Crystal, Case, Method, Remark, Lower limit of log10(uptake rate on TiN(100) / uptake rate on SiO2) at 150 °C, Lower limit of log10(uptake rate on TiN(100) / uptake rate on SiO2) at 250 °C, Lower limit of log10(uptake rate on TiN(100) / uptake rate on SiO2) at 350 °C, Upper limit of the common logarithm of the ratio of the uptake rate on the (100) surface of TiN to that on SiO2 at 150 °C, Upper limit of the common logarithm of the ratio of the uptake rate on the (100) surface of TiN to that on SiO2 at 250 °C, Upper limit of the common logarithm of the ratio of the uptake rate on the (100) surface of TiN to that on SiO2 at 350 °C
bare TiN(100) versus amorphous SiO2 with 4.1 OH per nm², "initial uptake of tetrakis(dimethylamido)molybdenum after the inhibitor aniline (100 Pa; a full layer wherever it stays), precursor at 10 Pa", transition-state theory on r2SCAN+rVV10 (no better than guessing on published processes), "this method missed its lab check on sticking probabilities; first steps on ideal surfaces, not a film's selectivity; one patch of a glass that a learned potential made; the limits are for a further step that takes 1 s or no time; the slab has a lower form; this approach missed its lab check on selectivity; uptake on SiO2 may be too high; uptake on TiN(100) is rough", -54.1, -45.9, -40.2, -52.7, -44.6, -39.2